{"compound": "gas-phase dissociation Mn(CF3)(CO)4⁺ → Mn(CF3)(CO)3⁺ (rearranged) + CO", "method": "ωB97M-V//ωB97X-D3(BJ)", "remark": "not checked against measurements; far from the other functionals; a ground state's spin is unsure", "dissociation energy at 0 K [eV]": 0.12}
{"compound": "gas-phase dissociation Co(MeCp)(C4H6)⁺ → Co(C4H6)⁺ + MeCp", "system": "ligand: butadiene", "method": "ωB97M-V//ωB97X-D3(BJ)", "remark": "not checked against measurements; the double hybrid and the other functionals disagree", "dissociation energy at 0 K [eV]": 3.65}
{"compound": "gas-phase dissociation Hf(NMe2)3(NSi2H6)⁻ → Hf(NMe2)3 + NSi2H6⁻", "method": "ωB97M-V//ωB97X-D3(BJ)", "remark": "not checked against measurements; the ion is at best metastable", "dissociation energy at 0 K [eV]": 1.92}
{"compound": "gas-phase dissociation MnCp(CO)2(NH3)⁺ → MnCp(CO)2⁺ + NH3", "method": "ωB97M-V//ωB97X-D3(BJ)", "remark": "not checked against measurements; the double hybrid and the other functionals disagree; a ground state's spin is unsure", "dissociation energy at 0 K [eV]": 1.47}